Simulation summary

Hf2RuAu3 (P4mm)
functional: r2SCAN meta-GGA
Drude plasma energy ħΩ_p: 2.88 eV
root-mean-square Fermi velocity: 5.27 ×10⁵ m/s
ρ0 × λ: 31.6 ×10⁻¹⁶ Ω m²
smallest principal plasma frequency: 2.83 eV
largest intraband plasma frequency: 2.99 eV
ρλ product along the best axis: 28.0 ×10⁻¹⁶ Ω m²

Zr3PtC (Imma)
functional: r2SCAN meta-GGA
Drude plasma energy ħΩ_p: 2.61 eV
root-mean-square Fermi velocity: 3.61 ×10⁵ m/s
ρ0 × λ: 28.4 ×10⁻¹⁶ Ω m²
smallest principal plasma frequency: 2.42 eV
largest intraband plasma frequency: 2.90 eV
ρλ product along the best axis: 22.9 ×10⁻¹⁶ Ω m²

Ba2Pd5Zn12 (R-3m)
functional: r2SCAN meta-GGA
Drude plasma energy ħΩ_p: 3.70 eV
root-mean-square Fermi velocity: 4.80 ×10⁵ m/s
ρ0 × λ: 18.4 ×10⁻¹⁶ Ω m²
smallest principal plasma frequency: 3.24 eV
largest intraband plasma frequency: 4.47 eV
ρλ product along the best axis: 13.0 ×10⁻¹⁶ Ω m²

Gd3CuAl3Ge2 (P-62m)
functional: r2SCAN meta-GGA
Drude plasma energy ħΩ_p: 2.62 eV
root-mean-square Fermi velocity: 3.71 ×10⁵ m/s
ρ0 × λ: 27.9 ×10⁻¹⁶ Ω m²
smallest principal plasma frequency: 2.44 eV
largest intraband plasma frequency: 2.70 eV
ρλ product along the best axis: 26.4 ×10⁻¹⁶ Ω m²

Hf5Co2Au (I4/mcm)
functional: r2SCAN meta-GGA
Drude plasma energy ħΩ_p: 2.60 eV
root-mean-square Fermi velocity: 2.39 ×10⁵ m/s
ρ0 × λ: 18.9 ×10⁻¹⁶ Ω m²
smallest principal plasma frequency: 2.27 eV
largest intraband plasma frequency: 3.16 eV
ρλ product along the best axis: 12.7 ×10⁻¹⁶ Ω m²

CaLa8Rh4 (C2/m)
functional: r2SCAN meta-GGA
Drude plasma energy ħΩ_p: 1.82 eV
root-mean-square Fermi velocity: 2.37 ×10⁵ m/s
ρ0 × λ: 37.8 ×10⁻¹⁶ Ω m²
smallest principal plasma frequency: 1.62 eV
largest intraband plasma frequency: 1.96 eV
ρλ product along the best axis: 32.7 ×10⁻¹⁶ Ω m²

La3Ni2Ru4 (P-1)
functional: r2SCAN meta-GGA
Drude plasma energy ħΩ_p: 2.67 eV
root-mean-square Fermi velocity: 2.70 ×10⁵ m/s
ρ0 × λ: 20.5 ×10⁻¹⁶ Ω m²
smallest principal plasma frequency: 1.52 eV
largest intraband plasma frequency: 3.52 eV
ρλ product along the best axis: 12.9 ×10⁻¹⁶ Ω m²

WCrRhIr (Pmmm)
functional: r2SCAN meta-GGA
Drude plasma energy ħΩ_p: 5.08 eV
root-mean-square Fermi velocity: 5.50 ×10⁵ m/s
ρ0 × λ: 11.8 ×10⁻¹⁶ Ω m²
smallest principal plasma frequency: 4.64 eV
largest intraband plasma frequency: 5.60 eV
ρλ product along the best axis: 10.0 ×10⁻¹⁶ Ω m²

Cu5Ge (Cmmm)
functional: r2SCAN meta-GGA
Drude plasma energy ħΩ_p: 7.69 eV
root-mean-square Fermi velocity: 9.80 ×10⁵ m/s
ρ0 × λ: 8.35 ×10⁻¹⁶ Ω m²
smallest principal plasma frequency: 7.32 eV
largest intraband plasma frequency: 8.20 eV
ρλ product along the best axis: 7.45 ×10⁻¹⁶ Ω m²

Zr3ZnAl2 (P4/mmm)
functional: r2SCAN meta-GGA
Drude plasma energy ħΩ_p: 4.45 eV
root-mean-square Fermi velocity: 3.82 ×10⁵ m/s
ρ0 × λ: 10.6 ×10⁻¹⁶ Ω m²
smallest principal plasma frequency: 3.07 eV
largest intraband plasma frequency: 4.99 eV
ρλ product along the best axis: 8.36 ×10⁻¹⁶ Ω m²

Sc4AsTeSe2 (P2/m)
functional: r2SCAN meta-GGA
Drude plasma energy ħΩ_p: 3.57 eV
root-mean-square Fermi velocity: 4.65 ×10⁵ m/s
ρ0 × λ: 19.2 ×10⁻¹⁶ Ω m²
smallest principal plasma frequency: 2.79 eV
largest intraband plasma frequency: 3.91 eV
ρλ product along the best axis: 16.2 ×10⁻¹⁶ Ω m²

Ba2Pd4GaGe3 (P-4m2)
functional: r2SCAN meta-GGA
Drude plasma energy ħΩ_p: 4.11 eV
root-mean-square Fermi velocity: 4.54 ×10⁵ m/s
ρ0 × λ: 14.4 ×10⁻¹⁶ Ω m²
smallest principal plasma frequency: 2.99 eV
largest intraband plasma frequency: 4.56 eV
ρλ product along the best axis: 11.7 ×10⁻¹⁶ Ω m²